DFT results

compound  space group  theory  remark  result
LaCu₂Zn₅  Immm, No. 71  r2SCAN meta-GGA  -  free-carrier plasma energy without interband screening 5.73 eV; smallest eigenvalue of the unscreened plasma frequency tensor 4.76 eV; lowest plasmon energy ħω_pl 12.40 eV; plasmonic quality factor −ε1/ε2 at 633 nm 0.93; solar absorptance of an opaque sample 27 %; visible light transmittance of a 10 nm film 27 %
K₃Tl₃SnO₈  R-3m, No. 166  HSE06 hybrid DFT  -  calculated direct gap Eg^dir 2.41 eV; calculated band gap in the presence of spin-orbit coupling 2.29 eV; calculated direct band gap with SOC 2.41 eV
Ti₂PdCu₃Al₂  P-4m2, No. 115  r2SCAN meta-GGA  metallic, and in good metals electrons carry most of the heat  bulk-to-shear modulus ratio 2.67; longitudinal sound velocity 5.89 km s⁻¹; vt 2.94 km s⁻¹; mean sound velocity vm 3.30 km s⁻¹; T_Debye 410 K; minimum lattice thermal conductivity 1.1 W/m-K
SrAgScSe3  P21/m  r2SCAN meta-GGA  -  principal EFG component Vzz at the Sc site -1.24 ×10²¹ V/m²; EFG asymmetry parameter η at the Sc site 0.74; Sc NQCC (absolute value) 6.58 MHz; highest pure quadrupole resonance frequency of scandium 1.33 MHz